According to HSE, MgCu<sub>2</sub>SiSe<sub>3</sub>S (Cm, #8) has a calculated lowest direct bandgap of 2.22 eV. According to r2SCAN+rVV10, cubic indium digermanate has a D<sub>calc</sub> of 7.03 g/cm^3, an E<sub>compound</sub> − E<sub>competing</sub> phases of -14 meV per atom and an atomization energy per atom of 4.92 eV per atom. At the r2SCAN+rVV10 level, Pt4CuAg3 (P2/m) shows a bulk modulus of 201 GPa. According to HSE, ordered Ga<sub>0.5</sub>Al<sub>0.5</sub>As (Pna2<sub>1</sub>, #33) has a calculated lowest direct bandgap of 1.92 eV, a D<sub>calc</sub> of 4.46 g/cm^3 and an E<sub>compound</sub> − E<sub>competing</sub> phases of 12 meV per atom.